Calculated properties

Crystal; Symmetry; System; Method; Remark; Result
Ba3SrS4; Pm-3m; neutral Sr vacancy, 32-atom cell; PBEsol; doubtful: the moment doesn't fit the electron count, so bands are partly filled on this k-mesh; "net spin moment of the cell 1.24 μB; largest spin moment on one atom 0.080 μB"
CuAu-ordered AlGaN2; #115; magnesium-on-aluminum substitution (Mg_Al), on 1 of 8 sublattice sites; LDA; doubtful; "net spin moment of the cell 0.343 μB; largest spin moment on one atom 0.041 μB"
NaRbH2O2; #6; fluorine-on-oxygen substitution (F_O) (5-fold site), doped with 25% fluorine, biaxially strained by +1% in the ordered crystal's own (001) plane; PBE+D3(BJ); doubtful; "net spin moment of the cell 0.000 μB; largest spin moment on one atom 0.000 μB"
Si5Ge7N16; #1; neutral nitrogen monovacancy (V_N) (site 15 of 16), 28-atom simulation cell; SCAN; doubtful; "net spin moment of the cell 0.333 μB; largest spin moment on one atom 0.094 μB"
CrCuS2; #160; neutral sulfur antisite on the copper site (S_Cu), 28-atom simulation cell; PBEsol; -; "net spin moment of the cell 20 μB; largest spin moment on one atom 2.529 μB"
GeSi2N4; #9; neutral silicon monovacancy (V_Si) (site 2 of 2), 28-atom simulation cell; PBE; -; "net spin moment of the cell 4 μB; largest spin moment on one atom 0.464 μB"
Zn2SnGeO6; R3; N substituting for O (4-fold site), 1 in 24; r2SCAN; -; "net spin moment of the cell 1 μB; largest spin moment on one atom 0.620 μB"
GaIn3Se3S; #156; antimony-on-selenium substitution (Sb_Se) (site 2 of 3), on 1 of 12 sublattice sites; PBE+D3; doubtful; "net spin moment of the cell 0.219 μB; largest spin moment on one atom 0.085 μB"
NbLi4KO5; #2; molybdenum-on-niobium substitution (Mo_Nb), on 1 of 4 sublattice sites; r²SCAN+rVV10; -; "net spin moment of the cell 1 μB; largest spin moment on one atom 0.433 μB"
ZrHf2S6; #164; neutral hafnium monovacancy (V_Hf), 36-atom simulation cell; vdW-DF-cx; doubtful: the moment doesn't fit the electron count, so bands are partly filled on this k-mesh; "net spin moment of the cell 1.708 μB; largest spin moment on one atom 0.186 μB"
SnGe3Si2N8; #6; neutral nitrogen interstitial (N_i), 28-atom simulation cell; r²SCAN+D3(BJ)-ATM; -; "net spin moment of the cell 1 μB; largest spin moment on one atom 0.268 μB"
AlScO3; #161; lead-on-aluminum substitution (Pb_Al), 25% Pb substitution; mBJ; -; "net spin moment of the cell 1 μB; largest spin moment on one atom 0.220 μB"
In2PAs; #160; neutral indium monovacancy (V_In) (next to 1 As and 3 P), 28-atom simulation cell; PBE; doubtful: the moment doesn't fit the electron count, so bands are partly filled on this k-mesh; "net spin moment of the cell 1.916 μB; largest spin moment on one atom 0.146 μB"
HfSiC2; R3m; In substituting for Si, 14.3% In; PBE0; doubtful; "net spin moment of the cell 0.248 μB; largest spin moment on one atom 0.013 μB"
AlNa3P2; #15; silicon-on-phosphorus substitution (Si_P), on 1 of 8 sublattice sites; r²SCAN+rVV10; -; "net spin moment of the cell 1 μB; largest spin moment on one atom 0.193 μB"
AlGaB4N6; #8; neutral nitrogen monovacancy (V_N) (site 6 of 6), 36-atom simulation cell; r2SCAN; -; "net spin moment of the cell 1 μB; largest spin moment on one atom 0.095 μB"
willemite-II Si3N4; #220; neutral silicon monovacancy (V_Si), 28-atom simulation cell; RPBE; -; "net spin moment of the cell 4 μB; largest spin moment on one atom 0.245 μB"
YLa3O6; #8; neutral lanthanum monovacancy (V_La) (site 2 of 3), 30-atom simulation cell; LDA; -; "net spin moment of the cell 3 μB; largest spin moment on one atom 0.279 μB"
AlAuC2N4; #12; boron-on-carbon substitution (B_C), 16.7% B substitution; PBEsol; doubtful; "net spin moment of the cell 0.185 μB; largest spin moment on one atom 0.028 μB"
MoW3Se4Te4; #8; neutral selenium interstitial (Se_i), 24-atom simulation cell; PBE; doubtful: the moment doesn't fit the electron count, so bands are partly filled on this k-mesh; "net spin moment of the cell 0.704 μB; largest spin moment on one atom 0.221 μB"
Li2CoCl4; Cmmm; Sb substituting for Co, 1 in 4; PBEsol; -; "net spin moment of the cell 7.999 μB; largest spin moment on one atom 2.340 μB"
SnO; #31; neutral hydrogen interstitial (H_i), biaxially strained by +2.4% in the (010) plane, cell of 32 atoms; r2SCAN; -; "net spin moment of the cell 1 μB; largest spin moment on one atom 0.063 μB"
WTe2; -; neutral tungsten monovacancy (V_W) in a sheet, 36-atom simulation cell; r2SCAN; doubtful; net spin moment of the cell 2.002 μB
W2S3Se; #187; tantalum-on-tungsten substitution (Ta_W) (site 3 of 3), 8.33% Ta substitution; LDA; doubtful; "net spin moment of the cell 0.005 μB; largest spin moment on one atom 0.001 μB"